Calculated properties

crystal; case; functional; remark; classical thermal barrier for electron capture from the 1D configuration-coordinate model, starting charge state -1 [eV]; Marcus electron-capture barrier, q = -1 [eV]
monoclinic HfO2; substitutional ruthenium impurity at the hafnium site, net spin 1 μB at charge -1 and 0 μB at charge -2; HISS; such barriers missed their lab check, and real ones can be far lower; 0.22; 0.19